[r2SCAN+rVV10] amorphous Ge36Se37Te27 (remark: a learned potential made the glass): density ρ = 4.760 g/cm³, modulus of elasticity in tension = 19.706 GPa, mean number of nearest neighbours = 2.743, avg. bond length = 2.501 angstrom, formation energy per atom = -0.088 eV/atom
[r2SCAN+rVV10] amorphous In19Sn13.1Ge4.4O63.5 (remark: a learned potential made the glass): amorphous limit of thermal conductivity (Cahill–Pohl) at 300 K = 0.92 W m⁻¹ K⁻¹, Cahill-Pohl lower limit to the thermal conductivity at high T = 1.0 W m⁻¹ K⁻¹, longitudinal sound velocity vl = 5.07 km/s, vT = 2.54 km/s
[r2SCAN+rVV10] amorphous Hf57Sc43 oxide (remark: a learned potential made the glass; this method failed its lab check; its conductivities tend to be low): thermal conductivity at 600 K from Allen-Feldman theory = 1.09 W m⁻¹ K⁻¹
[r2SCAN with HSE06's shift] amorphous Zn62Ga17Si12In9 oxide (remark: a learned potential made the glass): refractive index n at λ = 633 nm = 1.928
[DFT-r2SCAN] amorphous SiSrBON (23.4 at.% Si, 13.5 at.% Sr, 2.8 at.% B, 51.9 at.% O and 8.4 at.% N) (remark: a learned potential made the glass): static k value = 8.434
[r2SCAN+rVV10] amorphous Al3O3N (remark: a learned potential made the glass): average Born effective charge of Al = 2.70 e, average Born effective charge of N = -2.23 e, average Born effective charge of O = -1.96 e
[r2SCAN+rVV10] amorphous SiBON (29 at.% Si, 7.7 at.% B, 50.6 at.% O and 12.7 at.% N) (remark: a learned potential made the glass; the cells have voids): vibrational specific heat (harmonic, T = 100 K) = 0.246 kJ/(kg K), vibrational specific heat (harmonic, T = 150 K) = 0.398 kJ/(kg K), vibrational specific heat (harmonic, T = 200 K) = 0.531 kJ/(kg K), vibrational specific heat (harmonic, T = 250 K) = 0.646 kJ/(kg K), vibrational specific heat (harmonic, T = 300 K) = 0.744 kJ/(kg K), vibrational specific heat (harmonic, T = 400 K) = 0.898 kJ/(kg K)
[r2SCAN+rVV10] amorphous Se-P-Ge-As (12 at.% P, 11 at.% Ge and 9 at.% As, balance Se) (remark: a learned potential made the glass; this method failed its lab check; its conductivities tend to be low): κ at 300 K in the Allen-Feldman model = 0.147 W m⁻¹ K⁻¹, thermal diffusivity (300 K) = 0.112 mm²/s
[r2SCAN+rVV10] amorphous Se-Ge (17 at.% Ge, balance Se) (remark: a learned potential made the glass): density ρ = 4.16 g/cm³
[r2SCAN+rVV10] amorphous As31Ge12Sb9Se48 (remark: a learned potential made the glass; this method failed its lab check; its conductivities tend to be low): κ at 300 K in the Allen-Feldman model = 0.144 W m⁻¹ K⁻¹, thermal diffusivity (300 K) = 0.107 mm²/s
[r2SCAN+rVV10] amorphous SiBaON (27.4 at.% Si, 16.1 at.% Ba, 27.7 at.% O and 28.8 at.% N) (remark: a learned potential made the glass): vibrational specific heat (harmonic, T = 500 K) = 0.542 kJ/(kg K), vibrational specific heat (harmonic, T = 600 K) = 0.570 kJ/(kg K)
[r2SCAN with HSE06's shift] amorphous boron silicon germanium oxide (B0.69Si0.22Ge0.09O1.655) (remark: a learned potential made the glass): computed optical band gap (Tauc) = 6.749 eV, refractive index n at λ = 633 nm = 1.473